First-principles data

beta-Ga2O3 (C2/m), Ca on Ga's site next to Ti on Ga's site, charge +1, spin 1/2, on the Ga site with 6 O at a mean 2.00 Å and the Ga site with 6 O at a mean 2.00 Å, about C1 symmetry, nucleus: Ga with 6 O at 1.94 to 2.08 Å, 4.39 Å from the atom with the most spin; HSE06 (remark: the isotropic part lacks core polarization); ⁶⁹Ga A-tensor eigenvalue of least magnitude: -7.60 MHz; intermediate-magnitude principal value of the ⁶⁹Ga hyperfine tensor: -9.71 MHz; largest-magnitude principal value of the ⁶⁹Ga hyperfine tensor: -9.98 MHz
zinc-blende gallium arsenide (F-43m, cubic), defect pair of an interstitial hydrogen atom and a gallium-on-arsenic antisite, charge 0, spin 1/2, about Cs symmetry, nucleus: Ga with 1 H at 1.69 Å and 3 Ga at 2.37 to 2.57 Å, part of the defect and with the most spin; HSE06 (remark: the isotropic part lacks core polarization); ⁶⁹Ga A-tensor eigenvalue of least magnitude: 95.9 MHz; intermediate-magnitude principal value of the ⁶⁹Ga hyperfine tensor: -136 MHz; largest-magnitude principal value of the ⁶⁹Ga hyperfine tensor: -142 MHz